Computed values

PBEsol predicts that the Te(As) defect (site 1 of 5) in rhombohedral Ga3Al4P2As5 (R3m, rhombohedral) (1/15 substitution) has a substitutional energy of 1.05 eV.
LDA gives the Sr(Ba) defect in trigonal Li2BaCaP2 (P-3m1, trigonal) (1/4 substitution) (remark: doubtful: it includes the strain energy of another functional's geometry) a substitutional energy of -0.09 eV.
PBEsol gives the Be(Ga) defect in gallium(III) nitride (1/18 substitution) a substitutional energy of 1.04 eV.
PET-OMat-S (machine-learned potential) gives the Sn(As) defect (site 5 of 5) in monoclinic GaAl5As5Sb (Pm, monoclinic) (1/20 substitution) a substitutional energy of 1.89 eV.
AM05 gives Sc substituting for Mg in MgAs2 (I4122) (1 in 8) (remark: doubtful: it includes the strain energy of another functional's geometry) a substitutional energy of -0.08 eV.
r2SCAN predicts that Mn substituting for Cr in TiCr2 (Fd-3m) (1 in 16) has a substitutional energy of -0.30 eV.
SOGGA gives In substituting for Si in La3CuAl3Si2 (P31m) (1 in 6) a substitutional energy of 0.92 eV.
HSE06 predicts that Ga substituting for Pt (6-fold site) in LaPt4Ni (P-31m) (1 in 24) has a substitutional energy of -0.57 eV.